Compound & Symmetry & Case & Functional & Remark & Result \\
\hline
trigonal PbGe$_{14}$Si & #156 & - & PET-OMat-S (machine-learned potential) & - & frequency of the lowest Γ-point optical mode (negative values denote imaginary frequencies) 24.21 1/cm \\
rhombohedral HgCd$_3$Se$_2$Te$_2$ & #160 & (10$\bar{1}$0) plane strained biaxially by -3% & Stillinger-Weber (force field) & - & strain energy 15.19 meV atom⁻¹; mean in-plane stress (negative in compression) -2.663 GPa \\
tetragonal GdOCl & #129 & uniaxial strain ε = +3% along [001] & GAM & - & volume 18.7 A^3/atom \\
tetragonal Ta$_2$Ni$_2$Au & #127 & - & HISS & - & near-Fermi-level density of states (DOS, window half-width ≈ 0.2 eV) 0.620 states/eV per atom \\
cubic Ru$_7$Al & #225 & with the lattice vectors of Co$_7$Al & DFT-PBEsol & - & calculated band-gap energy 0.00 eV \\
AuPd2Te6 & P-31m, trigonal & P-31m configuration, 33% heteroatomic pairs & WC & doubtful: it includes the strain energy of another functional's geometry & heat of formation -0.27 eV/atom \\
monoclinic Pb$_4$SSe$_3$ & #12 & - & DFT-PBEsol & - & volume 27.7 A^3/atom \\
NiAs-type AlAs & P63/mmc & +2% uniaxial strain along [0001], other dimensions held & OFR2 & - & near-Fermi-level density of states (DOS, window half-width ≈ 0.2 eV) 0.223 states/eV per atom; avg. Fermi velocity v$_F$ 5.995 10⁵ m/s; strain energy 2.811 meV atom⁻¹; applied uniaxial stress (σ > 0 for tension) 2.739 GPa \\
tetragonal CsSn$_2$Br$_5$ & #140 & uniaxial strain ε = -1.5% along [110] & DFT (r2SCAN) & - & average strain perpendicular to the loading direction 0.380 % \\
tetragonal YLuSn & #129 & - & PET-OMAD-S (machine-learned potential) & - & volume 26.9 A^3/atom \\
Sn2SeTe & Pmn21 & +2.4% uniaxial strain along [100] & rev-vdW-DF2 & - & calculated E$_g$^dir 0.537 eV \\
tetragonal Ba$_2$Ag$_4$Sn$_3$As & #115 & - & GAM & - & volume 28.9 A^3/atom \\
monoclinic KCN$_5$O$_2$ & #14 & - & hybrid DFT (HSE06) & - & calculated band-gap energy 4.27 eV \\
monoclinic Sn$_2$Te$_5$ & #12 & - & DFT (r2SCAN) & - & electron band mass 0.19 m0 \\
cubic MoCo$_4$Pt & #216 & - & DFT-PBEsol & - & net spin moment 0.48 Bohr magnetons per atom \\
tetragonal Co$_3$AgAl$_3$ & #107 & - & PET-OMat-S (machine-learned potential) & without LO-TO splitting & top zone-centre optical mode 294 1/cm \\
Pd6AgAl2 & Fmmm & - & vdW-DF2 & - & calculated band-gap energy 0.00 eV \\
cubic Y$_2$Ni$_2$O$_7$ & #227 & - & HISS & - & calculated band-gap energy 2.36 eV \\
CoPd5 & R32 & at 6 GPa & DFT-PBEsol & - & volume 13.7 A^3/atom \\
ScTi2AlO6 & R3 & - & DFT-PBEsol & - & volume 10.2 A^3/atom \\
trigonal Ba$_3$La$_6$CoCu$_2$ & #162 & P$\bar{3}$1m ordering, 33% unlike pairs & r²SCAN+rVV10 & - & near-Fermi-level density of states (DOS, window half-width ≈ 0.4 eV) 1.438 states/eV per atom; relative energy vs. the P$\bar{3}$1m ordering with 67% heteroatomic pairs 10.31 meV atom⁻¹ \\
trigonal Ta$_2$TiSiC$_4$ & #156 & - & hybrid DFT (HSE06) & - & volume 12.8 A^3/atom \\
rhombohedral Sn$_5$S$_2$Se$_2$Te & #160 & - & WC & doubtful: it includes the strain energy of another functional's geometry & heat of formation -0.49 eV/atom \\
monoclinic Au$_5$CoCu$_4$Bi$_2$ & #8 & with the lattice vectors of Ni$_5$CoCu$_4$Bi$_2$ & DFT (r2SCAN) & doubtful: it relaxed to a cell whose proportions differ from the given one's by over 8% & near-Fermi-level density of states (DOS, window half-width ≈ 0.4 eV) 0.292 states/eV per atom; DOS spin polarization near E$_F$ -18.23 %; maximum site-projected spin moment 1.523 μB \\